With DFT-r2SCAN, we obtain for K2MgPuS4 in P2/m a conduction-band effective mass along a of 2.3 mₑ and an electron effective mass along b of 2.9 mₑ. With r2SCAN+rVV10, we obtain for triclinic C₁₄H₁₇N₅O in P1̄ a conduction-band effective mass 27° off the bc-plane normal of 6.6 mₑ and an electron effective mass along an axis tilted 7 degrees from [110] of 20 mₑ. With r2SCAN+U, we obtain for triclinic BaFe(SO₄)₂ in P1̄ a conduction-band effective mass along a of 9.1 mₑ. Calculations on tetragonal BiCmV₂O₈ in I4̄m2 with DFT-r2SCAN yield an electron effective mass in the ab plane of 1.8 mₑ and a me*[001] of 1.3 mₑ. Calculations on monoclinic MnGeS₃ in P2₁/c with r2SCAN+rVV10 yield an electron m* at 10° relative to the a–b plane normal of 1.8 mₑ, an electron effective mass along b of 4.6 mₑ and a me* (10° from [100]) of 5.9 mₑ. With r2SCAN+rVV10, we obtain for Rb3Tl2Br5 in C2/m an electron effective mass along b of 0.39 mₑ, a me* (4° from [100]) of 1.9 mₑ and an electron m* at 4° relative to the a–b plane normal of 9.8 mₑ. Calculations on orthorhombic RbLiUTe₃ in Cmcm with r2SCAN+rVV10 yield a me*[001] of 3.6 mₑ, a conduction-band effective mass along a of 6.1 mₑ and an electron effective mass along b of 8.0 mₑ. With r2SCAN+rVV10, we obtain for orthorhombic Cs₂Li₃GaSe₄ in Ibam a me*[001] of 0.41 mₑ, an electron effective mass along b of 0.47 mₑ and a conduction-band effective mass along a of 0.60 mₑ. Calculations on triclinic FrCu(SO₄)₂ in P1̄ with DFT-r2SCAN yield a me* (7° from [100]) of 13 mₑ. Calculations on monoclinic magnesium fluoroborate in C2/m with r2SCAN+rVV10 yield an electron effective mass me* at 11° from c of 0.60 mₑ, a conduction-band effective mass 11° off the bc-plane normal of 0.64 mₑ and an electron effective mass along b of 0.67 mₑ. With DFT-r2SCAN, we obtain for monoclinic SrY₂RhO₆ in P2₁/c an electron effective mass along b of 14 mₑ and a conduction-band effective mass 7° off the bc-plane normal of 32 mₑ. Calculations on monoclinic CeBr₃Cl in C2/m with r2SCAN+rVV10 yield an electron effective mass along b of 29 mₑ.